First-principles data

C2/c PrNbO4(22-1) on F-43m AlAs(111)A | r²SCAN+rVV10 with HSE06 band edges (remark: 4f levels left out) | valence offset (film less substrate) -3.15 eV | conduction offset (film less substrate) 0.105 eV
Bi2Al4O9(100)/BaMgF4(010) interface | r²SCAN+rVV10 with HSE06 band edges | valence offset (film less substrate) 2.92 eV | conduction offset (film less substrate) -2.68 eV
ZnPtF6(01-12)/MgF2(110) interface | r²SCAN+rVV10 with HSE06 band edges | valence offset (film less substrate) 1.40 eV | conduction offset (film less substrate) -3.97 eV
CaPtF6(01-12)/Cu2CdSnTe4(101) interface | r²SCAN+rVV10 with HSE06 band edges | valence offset (film less substrate) -2.37 eV | conduction offset (film less substrate) 1.76 eV
KBiS2(10-14)/Si(100) interface | r²SCAN+rVV10 with HSE06 band edges | valence offset (film less substrate) -0.932 eV | conduction offset (film less substrate) -0.355 eV
Xe(111)/CaCrO4(100) interface | r²SCAN+rVV10 with HSE06 band edges | valence offset (film less substrate) 0.475 eV | conduction offset (film less substrate) 3.88 eV
GaP(111)B/YOF(0001) interface | r²SCAN+rVV10 with HSE06 band edges | valence offset (film less substrate) 3.09 eV | conduction offset (film less substrate) -1.36 eV
BaMg2P2(0001)/GaSb(111)A interface | r²SCAN+rVV10 with HSE06 band edges | valence offset (film less substrate) -1.29 eV | conduction offset (film less substrate) -0.152 eV
MgSiN2(100)/CuAlS2(101) interface | r²SCAN+rVV10 with HSE06 band edges | valence offset (film less substrate) -1.05 eV | conduction offset (film less substrate) 1.41 eV
Mg2NF(001)/TiO2(100) [P42/mnm] interface | r²SCAN+rVV10 with HSE06 band edges | valence offset (film less substrate) 1.65 eV | conduction offset (film less substrate) 1.95 eV
I41/a BaWO4(101) on Pnma GeS(100) | r²SCAN+rVV10 with HSE06 band edges | valence offset (film less substrate) -2.16 eV | conduction offset (film less substrate) 2.37 eV
NaLuS2(0001)/Bi2O2Se(101) interface | r²SCAN+rVV10 with HSE06 band edges | valence offset (film less substrate) 0.00255 eV | conduction offset (film less substrate) 2.30 eV
BiOCl(001)/Ge(100) interface, coincidence cell 3 | r²SCAN+rVV10 with HSE06 band edges | valence offset (film less substrate) -3.42 eV | conduction offset (film less substrate) -0.729 eV
R-3m KPrTe2(10-14) on R-3c Ga2O3(10-11) | r²SCAN+rVV10 with HSE06 band edges (remark: 4f levels left out) | valence offset (film less substrate) 3.32 eV | conduction offset (film less substrate) 0.288 eV
F-43m ZnS(110) on I-4 BAsO4(100) | r²SCAN+rVV10 with HSE06 band edges | valence offset (film less substrate) 3.87 eV | conduction offset (film less substrate) 0.533 eV
AlF3(10-14)/AlTaO4(010) interface | r²SCAN+rVV10 with HSE06 band edges | valence offset (film less substrate) -3.21 eV | conduction offset (film less substrate) 2.55 eV